Computed values

DFT-HSE06 gives the (110) surface of TaTcIrAl [F-43m] (8.7 Å film) a density of states within about 0.2 eV of the Fermi level of 0.365 states/eV per atom.
PBEsol+D3(BJ) predicts that Sr2Ca2MgIn3 [R3m] (remark: doubtful: it includes the strain energy of another functional's geometry) has a formation energy of -0.40 eV/atom.
DFT-HSE06 gives a Ga$_{\mathrm{Al}}^{×}$ center (site 2 of 4) in Ga$_{3}$Al$_{5}$As$_{8}$ [Pmm2] (64-atom cell) a computed widest gap near the Fermi level of 2.080 eV and a computed gap between filled and empty levels of 2.080 eV.
DFT-PBEsol gives a (110)-oriented Zr$_{3}$Fe surface [P4/mmm] (6.8 Å film) (remark: doubtful) a density of states within about 0.2 eV of the Fermi level of 1.097 states/eV per atom and a largest spin moment on one atom of 0.746 μB.
In the lab, NpAs2 (P4/nmm) shows an ordered moment of 1.45 μB (ZrSiS type, for Np). DFT-PBEsol gives neptunium diarsenide [P4/nmm] a density of states within about 0.2 eV of the Fermi level of 2.205 states/eV per atom, a spin polarisation near the Fermi level of 84.96 % and a largest spin moment on one atom of 2.850 μB.
MACE-MPA-0+D3(BJ) (machine-learned potential) gives an Au$_{\mathrm{Cd}}$ center (site 1 of 3) in Cd$_{3}$ZnSSe$_{3}$ [Pm] (1 in 12) a substitution energy of 1.59 eV.
DFT-HSE06 predicts that Ca2PdPtO6 [P312] has a density of 5.816 g/cm³, a mean distance to the nearest neighbour of 2.078 Å, a lattice constant a of 5.419 Å, a lattice constant c of 5.363 Å, a mean distance from Pd to its 6 nearest neighbours of 1.998 Å and a mean distance from Pt to its 6 nearest neighbours of 2.010 Å.
DFT-PBEsol gives a V$_{\mathrm{Mg}}^{×}$ center (site 2 of 2) in Mg$_{3}$CdF$_{8}$ [Cmmm] (24-atom cell, from the pure elements) a formation energy of 12.60 eV.